First-principles data

According to ωB97M-V//ωB97X-D3(BJ), gaseous Cu(dmap)2 (name: bis(1-dimethylamino-2-propoxo)copper) (remark: not checked against measurements; the double hybrid and the other functionals disagree) has a VDE (rearranged anion) of 2.85 eV.
At the ωB97M-V//ωB97X-D3(BJ) level, gaseous C4H2 (name: butadiyne) (remark: not checked against measurements; unsure, as CCSD(T) disagrees; the ion is at best metastable) shows an anion vertical electron detachment energy (VEDE) of 0.85 eV.
At the ωB97M-V//ωB97X-D3(BJ) level, gaseous SnOBr2 (name: dibromooxotin) (remark: not checked against measurements; spin-contaminated) shows an anion vertical electron detachment energy (VEDE) of 4.04 eV.
According to B2GP-PLYP-D3(BJ)//ωB97X-D3(BJ), gaseous IrCl3Br (name: bromotrichloroiridium) (remark: not checked against measurements) has an anion vertical electron detachment energy (VEDE) of 4.53 eV.
At the ωB97M-V//ωB97X-D3(BJ) level, gaseous SbO2Br (name: bromodioxoantimony) (remark: not checked against measurements; spin-contaminated) shows an anion vertical electron detachment energy (VEDE) of 4.26 eV.
According to ωB97M-V//ωB97X-D3(BJ), gaseous RhI4 (name: rhodium tetraiodide) (remark: not checked against measurements; a ground state's spin is unsure; probably a little low, as the bonds to iodine come out too short) has an anion vertical electron detachment energy (VEDE) of 4.40 eV.
At the ωB97M-V//ωB97X-D3(BJ) level, gaseous (CH2SiCl2)2 (name: 1,1,3,3-tetrachloro-1,3-disilacyclobutane) (remark: not checked against measurements) shows an anion vertical electron detachment energy (VEDE) of 2.73 eV.
According to PBE0-D3(BJ)//ωB97X-D3(BJ), gaseous Ru(C6H6)2 (name: bis(benzene)ruthenium) (remark: not checked against measurements; the ion is at best metastable) has a VDE (rearranged anion) of 1.03 eV.
At the r2SCAN-D4//ωB97X-D3(BJ) level, gaseous HfCl(NH2) (name: amidochlorohafnium) (remark: not checked against measurements) shows an anion vertical electron detachment energy (VEDE) of 0.87 eV.
According to CCSD(T)//ωB97X-D3(BJ), gaseous Co(O2CH) (name: (formato)cobalt) (remark: not checked against measurements; spin-contaminated) has a VDE (rearranged anion) of 2.06 eV.
According to r2SCAN-D4//ωB97X-D3(BJ), gaseous AlF3(NHMe2) (name: (dimethylamine)trifluoroaluminium) (remark: not checked against measurements; the ion is at best metastable) has a vertical electron detachment energy of the weakly bound anionic fragment complex of 2.59 eV.
At the ωB97M-V//ωB97X-D3(BJ) level, gaseous BCl3(NH3) (name: amminetrichloroboron) (remark: not checked against measurements; the ion is at best metastable) shows a vertical electron detachment energy of the weakly bound anionic fragment complex of 1.88 eV.